compound; case; functional; remark; result
amorphous SiO2 with 4.1 OH per nm²; "reaction [C7H17NO2Si]H* + MoO2Cl2 → [C7H17NO2Si]MoO2Cl* + HCl at a full inhibitor layer of (3-aminopropyl)triethoxysilane (bound by APTES + H* → SiC7H18NO2* + C2H6O; 1.4 per nm²), less one molecule per cell,, 1.45 nm² cell, gas at 10 Pa"; transition-state theory on rev-vdW-DF2//r2SCAN+rVV10; "not checked against measurements; one patch of a glass that a learned potential made; the slab has a lower form; with estimated vibrations"; "k_B T² d ln k/dT for the reaction from the adsorbed state at 400 °C 1.21 eV; decadic logarithm of the rate coefficient in s⁻¹ for reaction out of the adsorbed state at 400 °C 5.0; decadic logarithm of the reverse reaction rate constant, k in s⁻¹, at 400 °C 11.8; log10 of the reactive sticking coefficient at 400 °C -6.5"
amorphous Al2O3 with 7.2 OH per nm²; "reaction [C6H6N]* + Mo(cht)(CO)3 → [C6H6N]Mo(cht)(CO)2* + CO (Mo(cht)(CO)3 = tricarbonyl(cycloheptatriene)molybdenum) at a full inhibitor layer of aniline (bound by aniline + OH* → C6H6N* + H2O; 4.5 per nm²), less one molecule per cell,, 1.11 nm² cell, gas at 10 Pa"; transition-state theory on optB88-vdW//r2SCAN+rVV10; "not checked against measurements; a spectator ligand has slipped on or left its metal; from a constrained structure, not a true saddle; one patch of a glass that a learned potential made; the slab has a lower form; with estimated vibrations"; "log10(net TOF / s⁻¹) at 150 °C, without competing reactions -18.7; log10(net TOF / s⁻¹) at 250 °C, without competing reactions -15.6; log10(net TOF / s⁻¹) at 350 °C, without competing reactions -13.4"
pristine Ru(0001); "reaction RuO4 → RuO3* + O* at a full inhibitor layer of bis(dimethylamino)dimethylsilane (bound by SiMe2(NMe2)2 → SiC6H17N2* + ½ H2; 1.9 per nm²), less one molecule per cell,, surface cell area 1.57 nm², p = 10 Pa"; transition-state theory on r2SCAN+rVV10; "not checked against measurements; an unconfirmed saddle; with estimated vibrations"; "log10(net TOF / s⁻¹) at 150 °C, without competing reactions 4.3; log10(net TOF / s⁻¹) at 250 °C, without competing reactions 4.3; log10(net TOF / s⁻¹) at 350 °C, without competing reactions 4.2"
m-phase ZrO2 (P21/c) containing lanthanum at 12.5% and tantalum at 12.5% of all cations; σ = 0, single SQS configuration, Zr24La4Ta4O64; r2SCAN+rVV10; -; "direction-averaged clamped-strain static permittivity 22.6; ε_min^S (static, smallest principal value) 17.7; intermediate principal static dielectric constant at constant strain 24.0; largest principal low-frequency dielectric constant, clamped (fixed strain) 26.1"